Simulation summary

[HSE06] Si, interstitial Fe complexed with interstitial H, charge +1, spin 1, about Cs symmetry, nucleus: Fe with 9 Si at 2.30 to 2.83 Å, part of the defect and with the most spin: net spin on the atom (in its Voronoi cell) = 2.394 electrons, net s spin on the atom (in its PAW sphere) = 0.014 electrons, net p spin on the atom (in its PAW sphere) = 0.009 electrons, net d spin on the atom (in its PAW sphere) = 2.352 electrons
[PBEsol on HSE06 geometries] β-Si3N4 (P6_3/m, No. 176), Si-on-N antisite complexed with a vacant N site, charge +1, spin 1/2, on the N site with 3 Si at a mean 1.73 Å and the N site with 3 Si at a mean 1.74 Å, about C1 symmetry, nucleus: Si with 3 N at 1.73 to 1.74 Å, 3.02 Å from the atom with the most spin: net spin on the atom (in its Voronoi cell) = 0.188 electrons